Computed values

amorphous InGaZnO$_{4}$ (a-InGaZnO$_{4}$), Zn atom (bonded to 4 O; 3.56 Å from the defect) at interstitial H (charge -1; as a hydroxyl; nearest metals Ga at 2.5 Å, Zn at 2.7 Å, In at 3.0 Å, In at 3.2 Å and Zn at 3.6 Å) | LAK on r2SCAN geometries (remark: such values missed their lab check; a learned potential made the glass; metals trap two of the electrons, and in HSE06 such forms are almost never as stable as charge +1; includes a lasting rearrangement of the glass) | ⁶⁷Zn C_Q 37.0 MHz